Computed values

Calculations on LaYAl2O6 (P-3m1) with revTPSS yield a hole mass (harmonic mean over directions) of 1.645 m_e.